Computed values

CsTlK$_2$I$_4$ (P2/m) was studied in WC (remark: doubtful), where its orientationally averaged effective hole mass (harmonic average) equals 2.418 m0. Pb2SbI (R-3m) was studied in M11, where its calculated direct band gap equals 4.643 eV. Sc$_3$Au$_2$Zn (P4/mmm) was studied in vdW-DF-cx (remark: doubtful: it includes the strain energy of another functional's geometry), where its heat of formation equals -0.71 eV atom⁻¹. InMnGaF$_6$ (P312) (under biaxial strain of +3% in the (0001) plane) was studied in PBEsol+DMFT, where its largest persistent d-electron local moment in the paramagnet equals 4.928 μ_B and its largest instantaneous d-shell magnetic moment equals 4.935 μ_B. Cs$_2$SrSnTe$_4$ (I$\bar{4}$2m) was studied in HSE12s, where its lowest zone-center optical phonon frequency (negative if imaginary) equals 41.53 cm^-1. TiV$_2$ (I4/mmm) was studied in HSE06 hybrid DFT, where its elastic modulus C$_{13}$ equals 113.5 GPa, its elastic modulus C$_{33}$ equals 277.2 GPa, its elastic modulus C$_{44}$ equals 25.83 GPa, its ν$_H$ equals 0.362, its polycrystalline P-wave velocity equals 6.313 km/s and its polycrystalline transverse sound velocity equals 2.931 km/s. Ag$_2$Rh$_5$ (I4/mmm) was studied in PET-MAD-S 1.6 (machine-learned potential), where its VRH shear modulus G equals 87.73 GPa, its Hill Young's modulus E$_H$ equals 225.8 GPa, its elastic modulus C$_{11}$ equals 337.7 GPa, its elastic modulus C$_{12}$ equals 79.64 GPa, its elastic modulus C$_{13}$ equals 129.3 GPa and its elastic modulus C$_{33}$ equals 241.7 GPa. RbScS2 (P63/mmc) was studied in DFT-LDA, where its lowest zone-center optical phonon frequency (negative if imaginary) equals 63.09 cm^-1.